First-principles data

Gd/Nb co-substituted Pca2₁ ZrO2 (Gd on 3.12% of cation sites, Nb on 3.12% of cation sites), unstressed, one Zr30GdNbO64 SQS, uniform polarization inversion, SA-type oxygen displacement across the cation planes, Pbcm structure on the path | r2SCAN+rVV10 | mean travel of the anions relative to the cations: 0.697 Å | effective charge of an anion over its travel: -2.02 e
O on Bi's site in free-standing monolayer BiOCl | r2SCAN+rVV10 (remark: the same atoms are lower as another defect; such values missed their lab check) | transition level above valence band (+2/0): -0.19 eV | transition level below conduction band (+2/0): 3.38 eV | transition level relative to the vacuum level (+2/0): -7.90 eV